First-principles data

* bare Ru(0001), O atom (bonded to C) of intact adsorbed Co(CO)3(NO), coverage 0.99 per nm²: r2SCAN ΔSCF on r2SCAN+rVV10 geometries (remark: not checked against measurements; partly dissociated, with a bond stretched by over 18%; a charge-transfer final state, so the main line may lie higher) core-level O 1s binding-energy shift (relative to O bonded to C in gaseous Co(CO)3(NO), after adding the adsorbate-free surface's work function) -2.60 eV, final-state (screening) part of the O 1s shift (relative to O bonded to C in gaseous Co(CO)3(NO), after adding the adsorbate-free surface's work function) -2.37 eV
* In-Ga-Zn oxide (amorphous, 2:3:1 metal atomic ratio), O atom (bonded to 1 In, 1 Ga and 1 Zn; 3.51 Å from the defect) at interstitial H (charge -1; as a hydroxyl; nearest metals Zn at 2.3 Å, Ga at 2.5 Å, In at 2.7 Å, In at 3.0 Å and Ga at 3.1 Å): HSE06 on r2SCAN geometries (remark: such values missed their lab check; a learned potential made the glass; it may ionize in a larger cell; metals trap two of the electrons, and in HSE06 such forms are almost never as stable as charge +1; includes a lasting rearrangement of the glass) quadrupole coupling C_Q of ¹⁷O 4.02 MHz
* rhombohedral LaAlO$_3$, Ni on the Al site, in the q = +1 charge state: r²SCAN Bader charge of O (mean over 6 atoms 1.9 Å from the defect's centre) -1.29 e, Bader charge of La (mean over 8 atoms 3.3 Å from the defect's centre) 2.16 e, Bader charge of Al (mean over 2 atoms 3.8 Å from the defect's centre) 2.52 e
* clean AlN(000-1)-2×2 with Al adatoms, reaction NH2N(CH3)2(g) → NH2* + N(CH3)2* (dissociative adsorption; NH2 goes to the N rest atom and N(CH3)2 to the Al adatom) at an adatom and the nearest rest atom (bare Al and bare N), 1.00 nm² cell: RPBE//r2SCAN+rVV10 (remark: r2SCAN+rVV10 missed its lab check on barriers) activation barrier (from the adsorbed state) 1.34 eV, transition-state energy (relative to the separated reactants) -0.22 eV